Calculated properties

crystal; space group; case; theory; remark; result; experiment
gallium(III) antimonide; No. 55; -; r2SCAN+rVV10; -; "density ρ 5.47 g cm⁻³; formation energy ΔE_cp relative to the most competing phases 54 meV/atom; cohesive energy 3.07 eV per atom"; "GaSb (F-43m): density = 5.6 g/cm³ (solid at its melting point); GaSb (zinc blende, F-43m): cohesive energy = 580 kJ/mol"
C15 LaMg₂; No. 227; spin-orbit: if heavy; DFT (r2SCAN); -; "α²F-weighted log-average phonon energy from r2SCAN, including any correction for SOC 8.6 meV; defect-free London length λ_L calculated with r2SCAN, including the spin-orbit correction if any 72 nm; coherence length ξ of the defect-free superconductor from r2SCAN, with any correction for spin-orbit interaction 345 nm; relative width of the superconducting gap distribution on the Fermi surface in r2SCAN, with any spin-orbit coupling correction 30 %; λ⟨ω²⟩ (r2SCAN, with any SOC correction) 81 meV²; pair-breaking current density in the absence of defects 6 MA/cm²"; -
Ag₆Cd₃Sb₄Se₉S₃; No. 146; -; DFT (r2SCAN); -; enthalpy of formation -0.34 eV per atom; -
La₂Cu₂O₅; No. 33; -; r2SCAN+U; -; "elastic shear modulus 36 GPa; modulus of elasticity in tension 98 GPa"; -
CoCuSi; Pnma; no spin; DFT (r2SCAN); -; average volume per atom 10.9 Å³ per atom; -
YSc₂P₂S (130) surface; No. 71; -; DFT-PBEsol; -; γ_surf 0.81 J/m2; -
lead metatantalate (101̄) surface; No. 6; -; DFT (r2SCAN); -; γ_surf 0.86 J/m2; -
Mo₂Tc; No. 139; -; r2SCAN with the coupling to phonons; -; electronic specific heat coefficient γ calculated with r2SCAN 13.11 mJ/(mol K²); -
TlBa₂Sr₂V₃O₁₂; No. 142; -; hybrid DFT (HSE06); -; "calculated min. direct gap 4.21 eV; calculated band-gap energy (incl. SOC) 4.08 eV"; -
SmWO₃N (001) surface; No. 2; -; DFT (r2SCAN); -; γ_surf 0.82 J/m2; -
RbKSnSi₃As₆; No. 15; -; DFT (r2SCAN); -; average volume per atom 27.2 Å³ per atom; -
ScTiRuRh; F-43m; -; DFT (r2SCAN); -; "density ρ 8.01 g cm⁻³; formation energy ΔE_cp relative to the most competing phases 103 meV/atom; cohesive energy 5.95 eV per atom; density of states at the Fermi level 0.27 per eV per atom"; -
Ti₃Po₂O₁₀; No. 1; -; DFT (r2SCAN); -; magnetic moment per atom 0.00 μ_B/atom; -
HgZn₃BeSe₅; No. 1; -; hybrid DFT (HSE06); -; "calculated min. direct gap 2.19 eV; calculated band-gap energy (incl. SOC) 2.06 eV"; -
MgGaAlGeAs4; I-4; -; r2SCANh; -; enthalpy of formation -0.46 eV per atom; -
ZnBe2O3; Cmc21; -; DFT (r2SCAN); -; "density ρ 4.44 g cm⁻³; cohesive energy 5.44 eV per atom"; -
Y3AlO6; Cmc21; -; DFT (r2SCAN); -; enthalpy of formation -3.74 eV per atom; -
Zn(OH)₂·H₂O; No. 1; -; hybrid DFT (HSE06); -; calculated min. direct gap 5.18 eV; -
Ca₂AgN; No. 63; -; DFT-PBEsol; -; "density ρ 4.27 g cm⁻³; formation energy ΔE_cp relative to the most competing phases 5 meV/atom; density of states at the Fermi level 0.14 per eV per atom"; -
ZrTaMn₂Ni₄Sb₄; No. 82; -; DFT (r2SCAN); -; average volume per atom 18.0 Å³ per atom; -
LiMgCuGa; No. 216; -; r2SCAN, harmonic; -; "softest optical mode frequency at the Γ point (r2SCAN, negative for an unstable mode) 142 cm-1; r2SCAN frequency of the highest-lying Γ phonon before the LO-TO correction 400 cm-1; softest cell-doubling zone-boundary phonon in r2SCAN (imaginary frequencies given as negative) 87 cm-1; most negative vibrational frequency with the r2SCAN meta-GGA (0 if all frequencies are real) 0 cm-1; highest r2SCAN phonon frequency 419 cm-1; average phonon frequency (r2SCAN) 216 cm-1"; -
lead niobate; No. 15; -; G₀W₀@r2SCAN; -; "hole Fermi-surface complexity factor from one-shot GW 3.5; assured G₀W₀ valence-band complexity factor 3.3; assured valence-band density of states effective mass in the G0W0 approximation 5.18 m0"; -
chalcopyrite MgSiN2; I-42d; -; r2SCAN+rVV10; -; magnetic moment per atom 0.00 μ_B/atom; -
Th₂Te₅ (010) surface; No. 63; -; r2SCAN+D4; -; workfunction 4.61 eV; -
FeNi₂ (114) surface; No. 141; -; DFT (r2SCAN); -; γ_surf 2.39 J/m2; -
Hf₃Mo₄S₁₄; No. 149; -; r2SCAN+rVV10; -; calculated VBM–CBM gap 0.78 eV; -
CaSc₄O₆; No. 63; -; r2SCAN, for the best-conducting or the mean polarisation; -; lowest plasmon resonance energy (max-conductivity or avg. polarization) 2.35 eV; -
titanium(II) telluride; No. 129; -; r2SCAN+D4; -; "elastic shear modulus 34 GPa; modulus of elasticity in tension 81 GPa"; -
SiO(SeO3); P21; -; the Bethe-Salpeter equation (on r2SCAN's bands); -; "BSE-calculated electron–hole binding energy of the lowest-lying spin-singlet exciton 2.021 eV; singlet–triplet energy gap ΔE_ST 666.7 meV; oscillator strength f of the lowest-energy bright exciton, maximized over light polarization 1.3 per nm³; first bright exciton's total oscillator strength 0.43 per nm³; energy of the first non-dark singlet exciton relative to the lowest singlet 0.000 meV; energy of the first bright exciton relative to the lowest singlet exciton 0.000 meV"; -
TlAlTe₂ (110) surface; No. 140; -; r2SCAN+rVV10; may be polar; γ_surf 0.62 J/m2; -
Cs3RbPb2Ge2; I-42d; -; r2SCAN+rVV10; -; magnetic moment per atom 0.00 μ_B/atom; -
Os₂GeSi₂; No. 60; temperature: 300; DFT (r2SCAN); -; lattice thermal conductivity along the c axis at 300 K (BTE, r2SCAN) 6.30 W/m-K; -